Relaxed structures from a DFT study of the reaction O-H* + B(OEt)3 → O-B(OEt)2* + EtOH (first ligand exchange) on hydroxylated α-Al2O3(0001), with 15.3 bridging OH per nm²

They can include metastable forms, forms that only their symmetry keeps from distorting, and reference structures, such as a clean host or a free molecule. Many lattices were held, and may come from another functional. Learned potentials proposed many of the starting structures, and made any amorphous part.

A slab (49 Al, 1 B, 6 C, 36 H and 87 O atoms), relaxed in r2SCAN+rVV10 with the first 35 atoms held:
179
Lattice="12.5758 0 0 -6.2879 10.891 0 0 0 25" pbc="T T F"
Al 0.001 0 6
Al 8.085 1.556 6
Al 3.594 3.112 6
Al -0.897 4.668 6
Al 7.187 6.224 6
Al 2.696 7.78 6
Al -1.796 9.335 6
O 11.002 0.59 6.137
O 1.299 1.069 6.137
O 3.871 1.453 6.137
O 6.511 2.146 6.137
O 9.383 2.625 6.137
O -0.621 3.009 6.137
O 2.019 3.702 6.137
O 4.892 4.181 6.137
O 7.464 4.565 6.137
O -2.472 5.258 6.137
O 0.401 5.737 6.137
O 2.972 6.121 6.137
O 5.612 6.814 6.137
O -4.091 7.293 6.137
O -1.519 7.677 6.137
O 1.121 8.369 6.137
O 3.994 8.848 6.137
O 6.565 9.233 6.137
O -3.37 9.925 6.137
O -0.498 10.404 6.137
O 2.074 10.788 6.137
Al 5.39 1.038 7.002
Al 0.899 2.594 7.002
Al 8.984 4.149 7.002
Al 4.492 5.705 7.002
Al 0.001 7.261 7.002
Al -4.49 8.817 7.002
Al 3.594 10.373 7.002
Al 2.697 0.516 7.275
Al 10.778 2.074 7.276
Al 6.291 3.633 7.279
Al 1.797 5.188 7.277
Al -2.695 6.743 7.278
Al 5.391 8.298 7.283
Al 0.9 9.856 7.279
O 4.28 0.068 8.276
O 6.79 0.562 8.277
O 9.6 0.933 8.276
O -0.214 1.621 8.279
O 2.298 2.11 8.266
O 5.111 2.489 8.273
O 7.871 3.179 8.277
O 10.382 3.669 8.272
O 0.615 4.045 8.279
O 3.371 4.737 8.289
O 5.885 5.226 8.277
O 8.7 5.6 8.274
O -1.11 6.29 8.274
O 1.401 6.784 8.285
O 4.198 7.149 8.294
O 6.969 7.847 8.274
O -3.092 8.341 8.27
O -0.276 8.712 8.281
O 2.476 9.404 8.282
O 4.99 9.895 8.274
O -4.772 10.268 8.272
Al 3.601 3.102 9.131
Al -0.905 4.668 9.142
Al 6.291 10.88 9.149
Al 8.09 1.559 9.156
Al 7.184 6.224 9.151
Al 2.69 7.788 9.161
Al -1.796 9.336 9.151
Al 5.404 1.034 9.608
Al 0.884 2.573 9.588
Al 8.975 4.153 9.606
Al 4.487 5.712 9.632
Al -0.001 7.28 9.609
Al -4.487 8.82 9.603
Al 3.593 10.382 9.609
O 2.207 3.549 10.435
O 8.297 7.189 10.448
O -1.53 7.899 10.44
O 3.818 8.744 10.449
O 6.575 9.466 10.45
O 8.361 0.131 10.458
O 11.195 0.487 10.461
O 1.122 0.965 10.456
O 3.884 1.674 10.453
O 6.698 2.045 10.466
O 9.203 2.525 10.462
O -0.613 3.245 10.458
O 4.695 4.078 10.471
O 7.461 4.793 10.453
O -2.285 5.149 10.452
O 0.217 5.651 10.462
O 2.937 6.328 10.525
O 5.803 6.709 10.46
O 1.321 8.243 10.498
O -3.177 9.817 10.453
O -0.678 10.294 10.459
Al 1.768 5.091 11.272
Al 2.71 0.513 11.373
Al 10.786 2.08 11.384
Al 6.301 3.645 11.403
Al -2.705 6.753 11.369
Al 5.422 8.315 11.397
Al 0.899 9.866 11.405
Al -0.002 0.039 11.717
Al 8.068 1.581 11.726
Al 3.612 3.111 11.691
Al -0.941 4.703 11.715
Al 7.161 6.25 11.722
Al 2.731 7.862 11.739
Al -1.8 9.352 11.722
O 8.711 5.769 12.544
O 4.275 7.394 12.535
O -0.259 8.895 12.53
O 6.919 0.467 12.587
H 4.857 0.577 12.647
O 9.616 1.104 12.562
O -0.407 1.564 12.616
O 2.474 2.008 12.611
O 5.123 2.671 12.584
O 7.677 3.102 12.627
O -2.041 3.558 12.605
H 8.427 3.723 12.645
O 0.606 4.323 12.567
O 3.124 4.623 12.598
O 6.066 5.114 12.607
O -1.359 6.216 12.61
O 6.804 7.787 12.613
O -2.954 8.238 12.576
H 7.575 8.381 12.621
O 2.284 9.376 12.608
O 5.173 9.808 12.592
H 3.019 10.014 12.635
O -4.748 10.456 12.553
O -2.21 10.882 12.614
H 0.348 2.176 12.651
H -0.648 6.865 12.708
H 2.643 6.12 13.023
O 1.855 6.734 12.986
H 7.207 0.15 13.447
H 2.912 1.655 13.393
H -1.634 3.278 13.43
H 2.671 4.349 13.407
H 6.457 4.852 13.444
H -2.626 7.994 13.445
H -0.024 8.661 13.445
H 5.542 9.479 13.416
H 9.773 1.361 13.472
H 5.27 3.003 13.471
H 0.732 4.652 13.476
H 8.895 6.009 13.453
H 4.338 7.491 13.489
H -4.585 10.688 13.468
B 1.634 6.843 14.527
O 0.388 7.547 14.717
H 4.037 9.875 14.755
O 1.55 5.417 14.907
H -2.259 7.121 15.091
O 2.799 7.46 15.109
H 3.355 3.424 15.325
H -1.8 8.824 15.384
H 4.139 5.017 15.457
H 1.827 9.229 15.559
C -1.744 7.802 15.776
C 3.954 9.463 15.762
C 3.451 4.322 15.947
C -0.305 7.363 15.937
C 2.692 8.637 15.886
H 4.836 8.85 15.972
C 2.099 4.983 16.143
H -0.271 6.305 16.224
H 3.94 10.293 16.475
H 1.39 4.276 16.594
H -2.268 7.775 16.735
H 0.177 7.942 16.739
H 2.202 5.834 16.826
H 3.878 4.017 16.908
H 2.528 8.366 16.943

A slab (49 Al, 1 B, 6 C, 36 H and 87 O atoms), relaxed in r2SCAN+rVV10 with the first 35 atoms held:
179
Lattice="12.5758 0 0 -6.2879 10.891 0 0 0 25" pbc="T T F"
Al 0.001 0 6
Al 8.085 1.556 6
Al 3.594 3.112 6
Al -0.897 4.668 6
Al 7.187 6.224 6
Al 2.696 7.78 6
Al -1.796 9.335 6
O 11.002 0.59 6.137
O 1.299 1.069 6.137
O 3.871 1.453 6.137
O 6.511 2.146 6.137
O 9.383 2.625 6.137
O -0.621 3.009 6.137
O 2.019 3.702 6.137
O 4.892 4.181 6.137
O 7.464 4.565 6.137
O -2.472 5.258 6.137
O 0.401 5.737 6.137
O 2.972 6.121 6.137
O 5.612 6.814 6.137
O -4.091 7.293 6.137
O -1.519 7.677 6.137
O 1.121 8.369 6.137
O 3.994 8.848 6.137
O 6.565 9.233 6.137
O -3.37 9.925 6.137
O -0.498 10.404 6.137
O 2.074 10.789 6.137
Al 5.391 1.038 7.002
Al 0.899 2.594 7.002
Al 8.984 4.149 7.002
Al 4.492 5.705 7.002
Al 0.001 7.261 7.002
Al -4.491 8.817 7.002
Al 3.594 10.373 7.002
Al 2.696 0.519 7.278
Al 10.78 2.075 7.278
Al 6.289 3.631 7.277
Al 1.798 5.187 7.277
Al -2.694 6.742 7.279
Al 5.391 8.298 7.278
Al 0.899 9.854 7.278
O 4.276 0.066 8.28
O 6.788 0.559 8.276
O 9.598 0.932 8.276
O -0.215 1.622 8.278
O 2.297 2.114 8.274
O 5.107 2.487 8.276
O 7.868 3.178 8.279
O 10.38 3.671 8.276
O 0.615 4.044 8.275
O 3.378 4.736 8.274
O 5.89 5.228 8.275
O 8.7 5.599 8.278
O -1.113 6.29 8.279
O 1.399 6.783 8.276
O 4.21 7.155 8.278
O 6.971 7.845 8.28
O -3.093 8.338 8.278
O -0.282 8.711 8.278
O 2.479 9.402 8.278
O 4.992 9.894 8.275
O -4.773 10.266 8.277
Al 8.085 1.555 9.148
Al 3.594 3.113 9.144
Al -0.896 4.666 9.148
Al 2.697 7.778 9.148
Al -6.285 10.89 9.148
Al 7.188 6.222 9.152
Al -1.794 9.334 9.152
Al 5.386 1.037 9.608
Al 0.898 2.593 9.606
Al 8.98 4.151 9.607
Al 4.49 5.706 9.604
Al -0.002 7.261 9.606
Al -4.491 8.817 9.608
Al 3.591 10.373 9.605
O 8.361 0.121 10.459
O 11.187 0.476 10.462
O 1.112 0.96 10.459
O 3.866 1.676 10.46
O 6.694 2.032 10.466
O 9.197 2.519 10.46
O -0.622 3.233 10.456
O 2.207 3.595 10.451
O 4.706 4.077 10.453
O 7.462 4.788 10.461
O -2.286 5.146 10.464
O 0.214 5.633 10.462
O 2.971 6.344 10.459
O 5.798 6.699 10.467
O 8.298 7.187 10.465
O -1.52 7.902 10.461
O 1.306 8.255 10.465
O 3.806 8.744 10.458
O 6.565 9.455 10.461
O -3.185 9.813 10.468
O -0.684 10.298 10.462
Al 2.697 0.517 11.396
Al 10.781 2.072 11.378
Al 6.286 3.626 11.385
Al 1.799 5.182 11.381
Al -2.692 6.742 11.384
Al 5.391 8.296 11.378
Al 0.9 9.851 11.382
Al 12.556 0.017 11.713
Al 8.065 1.575 11.715
Al 3.577 3.125 11.702
Al -0.92 4.689 11.715
Al 7.167 6.24 11.722
Al 2.671 7.795 11.713
Al -1.816 9.359 11.719
O 6.943 0.438 12.602
H 4.812 0.618 12.648
O 9.608 1.099 12.563
O -0.416 1.546 12.61
O 2.423 2.014 12.572
H 0.342 2.161 12.593
O 5.111 2.676 12.568
O 7.669 3.096 12.62
O -2.042 3.553 12.604
H 8.426 3.71 12.637
O 0.623 4.208 12.552
O 3.174 4.641 12.621
O 6.05 5.105 12.614
H 3.921 5.266 12.642
O 8.711 5.767 12.562
O -1.319 6.208 12.626
O 1.563 6.656 12.616
H -0.563 6.823 12.648
O 4.216 7.331 12.558
O 6.763 7.764 12.627
O -2.939 8.222 12.608
H 7.52 8.376 12.647
O -0.274 8.878 12.564
O 2.275 9.317 12.626
O 5.147 9.776 12.61
H 3.028 9.935 12.644
O -4.769 10.438 12.571
O -2.219 10.879 12.626
H 7.345 0.147 13.426
H -1.64 3.271 13.431
H 6.45 4.781 13.427
H 1.972 6.371 13.441
H 4.345 7.677 13.442
H -2.535 7.93 13.43
H 5.568 9.482 13.423
H 9.768 1.373 13.467
H 2.656 1.86 13.492
H 5.183 3.053 13.452
H 0.798 4.474 13.456
H 8.879 6.021 13.47
H -0.106 9.143 13.469
H -4.594 10.711 13.473
H 5.038 6.083 14.605
H 4.434 1.428 14.81
H 6.872 2.001 14.813
H 0.02 2.377 14.84
H 3.425 7.956 15.218
H 0.964 4.691 15.318
O 4.737 3.408 15.386
B 3.509 4.004 15.533
C 4.886 1.994 15.633
C 4.588 6.169 15.6
C 6.363 1.695 15.731
O 2.395 3.22 15.653
O 3.405 5.358 15.651
C 0.048 2.799 15.85
H 5.074 8.25 15.816
H 6.514 0.621 15.879
C 4.2 7.597 15.904
C 1.142 3.83 15.977
H -0.923 3.254 16.07
H 5.315 5.798 16.331
H 4.356 1.735 16.555
H 0.209 1.98 16.556
H 6.809 2.225 16.576
H 3.805 7.688 16.919
H 1.194 4.232 16.996

A slab (49 Al, 1 B, 6 C, 36 H and 87 O atoms), relaxed in r2SCAN+rVV10 with the first 35 atoms held:
179
Lattice="12.5758 0 0 -6.2879 10.891 0 0 0 25" pbc="T T F"
Al 0.001 0 6
Al 8.085 1.556 6
Al 3.594 3.112 6
Al -0.897 4.668 6
Al 7.187 6.224 6
Al 2.696 7.78 6
Al -1.796 9.335 6
O 11.002 0.59 6.137
O 1.299 1.069 6.137
O 3.871 1.453 6.137
O 6.511 2.146 6.137
O 9.383 2.625 6.137
O -0.621 3.009 6.137
O 2.019 3.702 6.137
O 4.892 4.181 6.137
O 7.464 4.565 6.137
O -2.472 5.258 6.137
O 0.401 5.737 6.137
O 2.972 6.121 6.137
O 5.612 6.814 6.137
O -4.091 7.293 6.137
O -1.519 7.677 6.137
O 1.121 8.369 6.137
O 3.994 8.848 6.137
O 6.565 9.233 6.137
O -3.37 9.925 6.137
O -0.498 10.404 6.137
O 2.074 10.789 6.137
Al 5.391 1.038 7.002
Al 0.899 2.594 7.002
Al 8.984 4.149 7.002
Al 4.492 5.705 7.002
Al 0.001 7.261 7.002
Al -4.491 8.817 7.002
Al 3.594 10.373 7.002
Al 2.695 0.518 7.28
Al 10.78 2.073 7.279
Al 6.291 3.631 7.278
Al 1.797 5.188 7.276
Al -2.695 6.743 7.276
Al 5.39 8.299 7.281
Al 0.9 9.855 7.278
O 4.277 0.068 8.278
O 6.789 0.558 8.276
O 9.601 0.93 8.277
O -0.213 1.622 8.279
O 2.296 2.121 8.282
O 5.111 2.491 8.28
O 7.87 3.176 8.278
O 10.379 3.67 8.272
O 0.62 4.044 8.281
O 3.38 4.731 8.277
O 5.888 5.223 8.279
O 8.699 5.598 8.274
O -1.12 6.292 8.269
O 1.398 6.782 8.274
O 4.207 7.152 8.279
O 6.971 7.847 8.277
O -3.094 8.34 8.275
O -0.285 8.713 8.276
O 2.481 9.4 8.279
O 4.992 9.891 8.279
O -4.774 10.269 8.279
Al 3.601 3.112 9.14
Al -0.907 4.667 9.142
Al 7.189 6.222 9.147
Al -1.8 9.337 9.15
Al 8.092 1.55 9.152
Al 2.694 7.778 9.156
Al -6.286 10.89 9.156
Al 5.395 1.034 9.607
Al 0.898 2.595 9.611
Al 8.978 4.146 9.607
Al 4.496 5.71 9.605
Al -0.01 7.276 9.593
Al -4.495 8.818 9.609
Al 3.596 10.364 9.614
O 3.863 1.674 10.444
O 0.181 5.636 10.424
O 8.365 0.117 10.46
O 11.191 0.475 10.464
O 1.117 0.969 10.467
O 6.701 2.031 10.46
O 9.2 2.516 10.462
O -0.626 3.232 10.45
O 2.225 3.613 10.486
O 4.695 4.085 10.489
O 7.462 4.785 10.458
O -2.293 5.139 10.463
O 2.964 6.312 10.456
O 5.807 6.702 10.455
O 8.306 7.184 10.456
O -1.522 7.903 10.456
O 1.309 8.248 10.459
O 3.805 8.726 10.467
O 6.568 9.459 10.466
O -3.185 9.813 10.465
O -0.681 10.295 10.461
Al 1.726 5.21 11.306
Al 2.697 0.511 11.395
Al 10.783 2.068 11.383
Al 6.304 3.62 11.396
Al -2.689 6.738 11.381
Al 5.394 8.296 11.408
Al 0.909 9.844 11.384
Al 12.559 0.018 11.729
Al 8.067 1.571 11.722
Al 3.597 3.09 11.697
Al -0.922 4.677 11.717
Al 7.176 6.245 11.704
Al 2.685 7.782 11.739
Al -1.813 9.354 11.716
O 5.137 2.635 12.531
O 0.649 4.221 12.51
O 1.558 6.624 12.541
O 4.23 7.352 12.54
O 6.944 0.435 12.604
H 4.825 0.605 12.643
O 9.609 1.102 12.564
O -0.415 1.549 12.621
O 2.451 2.014 12.591
H 0.336 2.17 12.628
O 7.672 3.1 12.622
O -2.032 3.55 12.614
H 8.429 3.712 12.646
O 6.031 5.12 12.58
H 4.126 5.21 12.611
O 8.709 5.763 12.561
O -1.314 6.207 12.612
H -0.562 6.827 12.619
O 6.782 7.763 12.614
O -2.937 8.219 12.602
H 7.532 8.383 12.643
O -0.274 8.87 12.564
O 2.262 9.307 12.625
O 5.135 9.788 12.593
O -4.761 10.442 12.574
O -2.214 10.876 12.619
H 3.034 9.9 12.66
O 3.343 4.64 12.814
H 7.344 0.149 13.431
H -1.62 3.259 13.432
H 0.861 4.443 13.434
H 6.364 4.834 13.435
H 1.715 6.314 13.445
H 4.388 7.053 13.445
H -2.54 7.935 13.43
H 9.773 1.365 13.47
H 2.826 1.844 13.461
H 5.163 2.808 13.479
H 8.866 6.027 13.468
H -0.109 9.141 13.468
H 5.418 9.469 13.453
H -4.599 10.723 13.475
B 3.285 4.649 14.393
O 1.893 4.953 14.717
O 3.744 3.346 14.812
O 4.142 5.739 14.823
H 6.391 7.119 14.886
H -0.204 6.478 15.177
H 3.761 0.75 15.262
H 5.867 4.69 15.331
H 1.224 7.525 15.285
C 5.224 5.504 15.704
H 2.097 2.582 15.798
C 0.668 6.728 15.789
C 3.179 2.718 15.949
C 6.015 6.784 15.858
C 1.545 5.506 15.982
C 3.863 1.383 16.151
H 4.932 1.528 16.332
H 5.379 7.572 16.272
H 2.456 5.778 16.528
H 6.861 6.635 16.535
H 1.015 4.742 16.566
H 4.852 5.162 16.683
H 3.302 3.346 16.844
H 0.323 7.105 16.756
H 3.435 0.854 17.007

A slab (49 Al, 1 B, 6 C, 36 H and 87 O atoms), relaxed in r2SCAN+rVV10 with the first 35 atoms held:
179
Lattice="12.5758 0 0 -6.2879 10.891 0 0 0 25" pbc="T T F"
Al 0.001 0 6
Al 8.085 1.556 6
Al 3.594 3.112 6
Al -0.897 4.668 6
Al 7.187 6.224 6
Al 2.696 7.78 6
Al -1.796 9.335 6
O 11.002 0.59 6.137
O 1.299 1.069 6.137
O 3.871 1.453 6.137
O 6.511 2.146 6.137
O 9.383 2.625 6.137
O -0.621 3.009 6.137
O 2.019 3.702 6.137
O 4.892 4.181 6.137
O 7.464 4.565 6.137
O -2.472 5.258 6.137
O 0.401 5.737 6.137
O 2.972 6.121 6.137
O 5.612 6.814 6.137
O -4.091 7.293 6.137
O -1.519 7.677 6.137
O 1.121 8.369 6.137
O 3.994 8.848 6.137
O 6.565 9.233 6.137
O -3.37 9.925 6.137
O -0.498 10.404 6.137
O 2.074 10.789 6.137
Al 5.391 1.038 7.002
Al 0.899 2.594 7.002
Al 8.984 4.149 7.002
Al 4.492 5.705 7.002
Al 0.001 7.261 7.002
Al -4.491 8.817 7.002
Al 3.594 10.373 7.002
Al 2.695 0.518 7.28
Al 10.78 2.074 7.28
Al 6.291 3.631 7.277
Al 1.797 5.187 7.277
Al -2.695 6.742 7.278
Al 5.391 8.299 7.279
Al 0.899 9.855 7.277
O 4.277 0.067 8.278
O 6.788 0.558 8.276
O 9.6 0.93 8.277
O -0.213 1.623 8.277
O 2.296 2.12 8.281
O 5.11 2.49 8.279
O 7.869 3.176 8.279
O 10.379 3.67 8.273
O 0.619 4.045 8.284
O 3.381 4.733 8.273
O 5.889 5.223 8.278
O 8.699 5.598 8.278
O -1.117 6.29 8.275
O 1.398 6.781 8.275
O 4.207 7.152 8.277
O 6.972 7.846 8.277
O -3.093 8.339 8.276
O -0.284 8.712 8.275
O 2.48 9.401 8.275
O 4.993 9.893 8.276
O -4.773 10.267 8.277
Al 3.6 3.116 9.136
Al 2.695 7.78 9.146
Al 0.004 0 9.151
Al 8.089 1.552 9.151
Al -0.907 4.664 9.15
Al 7.189 6.222 9.153
Al -1.798 9.335 9.152
Al 5.394 1.033 9.607
Al 0.901 2.598 9.614
Al 8.977 4.148 9.611
Al 4.496 5.708 9.603
Al -0.01 7.272 9.598
Al -4.492 8.814 9.609
Al 3.594 10.368 9.607
O 3.863 1.67 10.447
O 0.188 5.637 10.445
O 8.364 0.117 10.459
O 11.188 0.472 10.464
O 1.113 0.962 10.461
O 6.698 2.029 10.464
O 9.199 2.516 10.461
O -0.626 3.229 10.452
O 2.232 3.621 10.476
O 4.697 4.083 10.48
O 7.459 4.784 10.464
O -2.289 5.137 10.468
O 2.968 6.316 10.458
O 5.807 6.702 10.451
O 8.302 7.184 10.463
O -1.522 7.902 10.458
O 1.31 8.253 10.453
O 3.806 8.731 10.453
O 6.566 9.455 10.462
O -3.184 9.81 10.464
O -0.681 10.296 10.462
Al 1.737 5.218 11.332
Al 2.695 0.503 11.395
Al 10.783 2.069 11.379
Al 6.301 3.618 11.402
Al -2.689 6.737 11.384
Al 5.396 8.291 11.387
Al 0.906 9.847 11.384
Al 12.552 0.009 11.722
Al 8.068 1.572 11.72
Al 3.604 3.082 11.682
Al -0.915 4.678 11.735
Al 7.17 6.237 11.721
Al 2.681 7.79 11.715
Al -1.812 9.355 11.72
O 2.424 2.017 12.54
O 0.661 4.241 12.508
O 4.233 7.307 12.506
O 6.952 0.433 12.608
O 9.612 1.099 12.565
O -0.413 1.542 12.617
H 0.355 2.139 12.578
O 5.126 2.639 12.552
O 7.669 3.094 12.621
O -2.028 3.545 12.617
O 6.015 5.118 12.576
H 4.09 5.232 12.631
O 8.712 5.759 12.558
O -1.32 6.207 12.619
O 1.577 6.641 12.565
H -0.556 6.811 12.647
O 6.768 7.757 12.628
O -2.938 8.22 12.604
O -0.27 8.873 12.561
O 2.278 9.309 12.622
O 5.135 9.772 12.6
H 3.04 9.916 12.644
O -4.768 10.433 12.565
O -2.226 10.872 12.623
H 4.794 0.621 12.676
H 8.41 3.724 12.652
H 7.525 8.368 12.651
O 3.334 4.616 12.821
H 7.356 0.142 13.43
H 5.166 3.037 13.436
H -1.63 3.257 13.443
H 1.02 4.067 13.395
H -2.541 7.927 13.429
H 5.483 9.462 13.44
H 9.766 1.374 13.469
H 2.552 1.927 13.488
H 6.194 4.88 13.491
H 8.886 5.99 13.471
H 1.885 6.448 13.466
H 4.347 7.357 13.456
H -0.102 9.136 13.466
H -4.57 10.661 13.473
B 3.268 4.56 14.393
O 2.149 3.683 14.693
O 3.056 5.939 14.779
O 4.551 4.048 14.861
H 6.553 2.334 15.024
H -0.123 2.529 15.207
H 5.201 7.52 15.306
H 3.677 8.447 15.278
H 4.077 2.089 15.373
C 4.626 2.956 15.77
H 0.8 4.836 15.755
C 4.268 7.719 15.846
C 1.389 3.914 15.871
C 6.084 2.604 15.975
C 3.479 6.438 16.037
C 0.487 2.721 16.096
H 1.082 1.823 16.286
H 6.627 3.456 16.392
H 4.097 5.69 16.548
H 6.179 1.761 16.666
H 4.158 3.223 16.729
H 2.05 4.061 16.737
H 2.595 6.631 16.661
H 4.527 8.166 16.81
H -0.173 2.886 16.951

A slab (49 Al, 1 B, 6 C, 36 H and 87 O atoms), relaxed in r2SCAN+rVV10 with the first 35 atoms held:
179
Lattice="12.5758 0 0 -6.2879 10.891 0 0 0 25" pbc="T T F"
Al 0.001 0 6
Al 8.085 1.556 6
Al 3.594 3.112 6
Al -0.897 4.668 6
Al 7.187 6.224 6
Al 2.696 7.78 6
Al -1.796 9.335 6
O 11.002 0.59 6.137
O 1.299 1.069 6.137
O 3.871 1.453 6.137
O 6.511 2.146 6.137
O 9.383 2.625 6.137
O -0.621 3.009 6.137
O 2.019 3.702 6.137
O 4.892 4.181 6.137
O 7.464 4.565 6.137
O -2.472 5.258 6.137
O 0.401 5.737 6.137
O 2.972 6.121 6.137
O 5.612 6.814 6.137
O -4.091 7.293 6.137
O -1.519 7.677 6.137
O 1.121 8.369 6.137
O 3.994 8.848 6.137
O 6.565 9.233 6.137
O -3.37 9.925 6.137
O -0.498 10.404 6.137
O 2.074 10.788 6.137
Al 5.39 1.038 7.002
Al 0.899 2.594 7.002
Al 8.984 4.149 7.002
Al 4.492 5.705 7.002
Al 0.001 7.261 7.002
Al -4.49 8.817 7.002
Al 3.594 10.373 7.002
Al 2.696 0.519 7.279
Al 10.78 2.075 7.279
Al 6.289 3.631 7.278
Al 1.797 5.188 7.278
Al -2.694 6.743 7.278
Al 5.39 8.298 7.279
Al 0.899 9.854 7.279
O 4.276 0.067 8.279
O 6.788 0.56 8.278
O 9.599 0.932 8.278
O -0.216 1.622 8.28
O 2.297 2.114 8.276
O 5.108 2.487 8.276
O 7.869 3.178 8.28
O 10.381 3.671 8.277
O 0.615 4.043 8.277
O 3.377 4.734 8.277
O 5.89 5.226 8.274
O 8.7 5.599 8.277
O -1.114 6.29 8.279
O 1.397 6.783 8.276
O 4.209 7.156 8.276
O 6.971 7.846 8.278
O -3.093 8.338 8.276
O -0.283 8.712 8.277
O 2.479 9.402 8.28
O 4.991 9.894 8.278
O -4.774 10.267 8.278
Al 3.595 3.111 9.145
Al -0.896 4.667 9.149
Al 7.186 6.222 9.147
Al -1.795 9.334 9.149
Al 8.088 1.555 9.151
Al 2.696 7.778 9.152
Al -6.287 10.889 9.152
Al 5.389 1.038 9.606
Al 0.895 2.593 9.606
Al 8.98 4.15 9.607
Al 4.489 5.708 9.606
Al 0 7.262 9.606
Al -4.495 8.817 9.607
Al 3.591 10.372 9.609
O 8.36 0.124 10.461
O 11.186 0.478 10.466
O 1.111 0.962 10.462
O 3.871 1.678 10.459
O 6.692 2.034 10.469
O 9.196 2.521 10.464
O -0.621 3.233 10.464
O 2.2 3.587 10.463
O 4.705 4.075 10.455
O 7.462 4.79 10.459
O -2.287 5.144 10.464
O 0.211 5.63 10.459
O 2.966 6.344 10.45
O 5.801 6.702 10.459
O 8.301 7.187 10.461
O -1.519 7.902 10.46
O 1.305 8.257 10.465
O 3.804 8.741 10.463
O 6.563 9.456 10.462
O -3.185 9.812 10.464
O -0.685 10.299 10.462
Al 2.695 0.517 11.377
Al 10.78 2.073 11.386
Al 6.286 3.63 11.385
Al 1.796 5.188 11.38
Al -2.691 6.741 11.38
Al 5.387 8.296 11.388
Al 0.901 9.852 11.382
Al 12.554 0.018 11.722
Al 8.061 1.579 11.72
Al 3.57 3.13 11.707
Al -0.918 4.686 11.716
Al 7.169 6.244 11.709
Al 2.675 7.792 11.724
Al -1.818 9.356 11.716
O 4.222 7.326 12.548
O 6.936 0.443 12.605
H 4.828 0.6 12.646
O 9.601 1.105 12.567
O -0.422 1.54 12.628
O 2.451 1.994 12.602
O 5.104 2.677 12.583
O 7.66 3.103 12.623
O -2.039 3.554 12.611
H 8.415 3.718 12.64
O 0.62 4.223 12.584
O 3.177 4.66 12.599
O 6.04 5.117 12.6
H 3.933 5.275 12.593
O 8.709 5.766 12.561
O -1.316 6.212 12.621
O 1.549 6.66 12.597
H -0.559 6.827 12.62
O 6.769 7.767 12.617
O -2.938 8.221 12.608
H 7.518 8.39 12.638
O -0.277 8.883 12.566
O 2.271 9.322 12.623
O 5.134 9.781 12.597
H 3.034 9.928 12.641
O -4.765 10.433 12.563
O -2.218 10.879 12.624
H 0.332 2.156 12.654
H 7.338 0.161 13.432
H 2.877 1.68 13.405
H -1.62 3.265 13.427
H 6.433 4.817 13.425
H 1.908 6.358 13.442
H -2.526 7.928 13.426
H 5.472 9.485 13.447
H 9.764 1.38 13.47
H 5.213 3.036 13.468
H 0.749 4.571 13.469
H 8.886 6.016 13.468
H 4.434 7.403 13.484
H -0.124 9.165 13.468
H -4.597 10.705 13.466
H 2.43 3.495 14.67
H 6.648 6.762 14.751
H 2.456 8.136 14.753
H 0.11 7.28 14.867
H 4.244 1.793 15.083
B 3.738 5.739 15.449
O 2.43 6.154 15.404
O 4.726 6.685 15.411
C 2.967 3.462 15.623
O 4.039 4.416 15.575
H 6.223 5.259 15.62
C 6.109 6.349 15.609
C 2.11 7.547 15.61
C 0.613 7.663 15.76
H 2.749 1.348 15.924
C 3.551 2.092 15.876
H 0.332 8.712 15.898
H 2.272 3.741 16.423
H 2.632 7.902 16.504
H 0.26 7.098 16.626
H 4.095 2.068 16.823
C 6.596 6.952 16.907
H 6.447 8.034 16.906
H 7.663 6.752 17.038
H 6.061 6.528 17.76
